Computed values

At the DFT-r2SCAN level, Ag₂MnSnS₄ (silver manganese tin sulfide) (I4̄) shows a density ρ of 4.55 g/cm^3, an E_compound − E_competing phases of -4 meV/atom and a cohesive energy per atom of 3.54 eV/atom. Experimentally, Ag2MnSnS4 (orthorhombic) has a density of 4.55 g/cm³ (from X-ray cell). According to DFT-r2SCAN, the (010) surface of CdZn2O3 (Cc) has an E_vac − E_VBM of 5.68 eV. According to DFT-r2SCAN, La₃Bi₂Te (lanthanum bismuth telluride) (Immm) has a lowest of the three principal plasma energies of 3.20 eV, a ratio of the two largest principal plasma energies (smaller/larger) of 0.99, an α_sol (flat surface) of 64 %, a visible light transmittance of a film 200 nm thick of 0.00 %, a localized surface plasmon resonance quality factor −ε1/ε2 at 555 nm of 0.00 and an optical reflectivity at a wavelength of 555 nm of 35 %. At the DFT-r2SCAN level, YZn11Al (C2/m) shows a formation energy per atom of -0.21 eV/atom. According to DFT-r2SCAN, Y2MgS3 (P-3m1) has a reflectance contrast between polarisations at 633 nm of 16 points, an average interband ε2 from 800 to 2500 nm of 7.7, an average 700–1350 nm optical absorption per particle volume for a small spherical nanoparticle in water of 13.2 μm² per μm³ and an average 400–700 nm optical absorption per particle volume for a small spherical nanoparticle in water of 38.3 μm² per μm³. According to r2SCANh, Ga₂Al₄O₉ (gallium aluminum oxide) (P3̄c1) has a static relative permittivity of 11.0. At the DFT-r2SCAN level, ordered MgSe₀.₅S₀.₅ (R3̄m) (temperature: 300) shows a lattice thermal conductivity along the c axis at 300 K (BTE, r2SCAN) of 5.41 W/m·K. According to r2SCANh, Er₃Al₅O₁₂ (erbium aluminum oxide) (Ia3̄d) (remark: without LO-TO splitting) has an ω_max(Γ) of 890 cm^-1.